Calculated properties

* Pd2Te (P63/mmc): r2SCAN+SOC density of states within about 0.2 eV of the Fermi energy 0.587 states/eV per atom
* monoclinic MoAs2 (molybdenum diarsenide) (#12), +1.5% axial strain in the [001] direction: LDA density of states within about 0.2 eV of the Fermi energy 0.356 states/eV per atom
* tetragonal Ni2PdIn (#123), fixed Ni2AuIn cell: HSE12s density of states within about 0.2 eV of the Fermi energy 0.292 states/eV per atom, spin polarization near EF -3.15 %, largest on-site spin moment 0.971 μ_B
* Nb6C3N (R3): OFR2 density of states within about 0.2 eV of the Fermi energy 0.535 states/eV per atom
* TiCoPtGa (I-4m2), at 8 GPa: LDA density of states within about 0.2 eV of the Fermi energy 0.415 states/eV per atom, average Fermi velocity 2.295 10⁵ m/s
* tetragonal PtPdSi4 (#123), pressure: 10 GPa: OFR2 density of states within about 0.2 eV of the Fermi energy 0.217 states/eV per atom
* orthorhombic PbSi3CGe3 (#38), +2.25% biaxial strain in (010), no Poisson relaxation: TPSS density of states within about 0.2 eV of the Fermi energy 0.265 states/eV per atom
* cubic IrPdMg2 (#225): LDA density of states within about 0.2 eV of the Fermi energy 0.328 states/eV per atom, average Fermi velocity 7.880 10⁵ m/s
* tetragonal ScAg5 (#123): LDA density of states within about 0.2 eV of the Fermi energy 0.436 states/eV per atom
* orthorhombic AlPt2In (#63), fixed MgPt2In cell: r2SCAN+D3(BJ)+SOC density of states within about 0.2 eV of the Fermi energy 0.351 states/eV per atom
* cubic MoNiAl2 (#225), +3% biaxial strain in (001), no Poisson relaxation: HSE density of states within about 0.2 eV of the Fermi energy 0.697 states/eV per atom, average Fermi velocity 4.854 10⁵ m/s, mean in-plane stress σ∥ (positive = tensile) 10.04 GPa
* tetragonal AuPd (#141): WC density of states within about 0.2 eV of the Fermi energy 0.728 states/eV per atom
* tetragonal MgZrIn6 (#123): MS2 density of states within about 0.2 eV of the Fermi energy 0.475 states/eV per atom
* orthorhombic TiRh5 (#65), pressure: 10 GPa: WC density of states within about 0.2 eV of the Fermi energy 1.037 states/eV per atom
* trigonal Mo3S5Te (#156): optB88-vdW density of states within about 0.2 eV of the Fermi energy 0.402 states/eV per atom
* cubic VRu2Zn (#225), pressure: 10 GPa: GGA-PBEsol density of states within about 0.2 eV of the Fermi energy 0.909 states/eV per atom, average Fermi velocity 3.268 10⁵ m/s
* trigonal Hf2WSe2Te4 (#156): r2SCAN+rVV10 density of states within about 0.2 eV of the Fermi energy 0.260 states/eV per atom
* trigonal TiV2S3Se3 (#156): LDA density of states within about 0.2 eV of the Fermi energy 0.582 states/eV per atom, spin polarization near EF 5.12 %, largest on-site spin moment 0.577 μ_B
* tetragonal GeSe (germanium selenide) (#139), pressure: 2 GPa: rVV10 density of states within about 0.2 eV of the Fermi energy 0.131 states/eV per atom
* hexagonal Ti3Mo3Ge2Si (#189): mBEEF density of states within about 0.2 eV of the Fermi energy 0.763 states/eV per atom
* Ni4ZnCuAl2 (Cmmm): GGA-PBEsol density of states within about 0.2 eV of the Fermi energy 0.358 states/eV per atom, G_VRH 80.69 GPa, isotropic Young's modulus in the Voigt–Reuss–Hill (VRH) scheme 210.7 GPa, polycrystalline Poisson's ratio ν (Hill average) 0.305, longitudinal sound speed in the polycrystalline material 6.152 km s⁻¹, isotropic aggregate VS 3.256 km s⁻¹
* NbTaV (Imma), +4.5% shear strain between [100] and [001]: HSE density of states within about 0.2 eV of the Fermi energy 0.866 states/eV per atom, ΔE vs. the undeformed cell 4.422 meV atom⁻¹, σ_shear 2.031 GPa
* trigonal Cu2ThSb2 (#164): HSE density of states within about 0.2 eV of the Fermi energy 0.059 states/eV per atom, C11 152.7 GPa, C12 52.35 GPa, C13 42.29 GPa, C33 124.7 GPa, C44 -3.83 GPa
* HfAl5 (Cmmm), +1% uniaxial strain along [001]: r2SCAN-L density of states within about 0.2 eV of the Fermi energy 0.546 states/eV per atom, ΔE vs. the undeformed cell 0.260 meV atom⁻¹, uniaxial stress (tension positive) 0.713 GPa